VASP (PBEsol) run on 4H-SiC crystal grown in hydrogen (10^0 bar, 1900 °C, anion share 0.8) with Al incorporated at 10^20.5 cm⁻³ (remark: hydrogen from H2 or its compound with the anion, whichever gives it the lower chemical potential) finished: log₁₀ of the hole density in cm⁻³ = 20.50, acceptor level E_A = 0.160 eV, log₁₀(solubility/cm⁻³) = 20.40, supersaturation Δμ = 0.0856 eV
RPBE run on GdCoGe in Pnma, (010) surface finished: activation barrier E_a for NH3(ads) dissociation calculated with the RPBE functional = 0.79 eV, RPBE activation energy for NH3 dissociation from the gas phase = 0.13 eV, dissociative chemisorption energy of NH3 with fragments on neighbouring sites at the RPBE level = -1.13 eV, NH3 dissociation TS energy (RPBE) = 0.13 eV, RPBE E_ads(NH3, molecular) = -0.66 eV
r2SCAN run on BaSrPt intermetallic in R3m, No. 160 finished: calculated band gap = 0.0 eV
BEEF-vdW run on cesium rubidium potassium fluoride (CsRbK2F4) in P4/mmm, No. 123 finished: calculated band gap = 5.1 eV
Our DFT code (PBEsol) run on Si: silicon with 2 B, 1 F and 1 H added, and 1 Si removed, in charge state −1, structure 7f9e63 finished: E − E_initial = -1.09 eV
r2SCAN+rVV10, against HSE06's band edges run on Sr2SiSe4 in Pnma, No. 62, point defect Na_Sr finished: E_A − E_V of the dopant = 0.88 eV, energy separation between the deepest defect level and the nearest band edge = 0.88 eV
Our DFT code (r2SCAN) run on germanium grown at 700 °C with gallium and tin doping concentrations of 10^20.05 and 10^20 cm⁻³ (remark: an upper limit) finished: log10 of the compensating charge concentration in cm⁻³ = 12
r2SCAN run on ZnBeS2 in Pmc21 finished: high-frequency dielectric constant = 5.20, minimum optical phonon frequency at q = 0 = 83 cm^-1, highest optical phonon frequency for q → 0 including the nonanalytic term = 623 cm^-1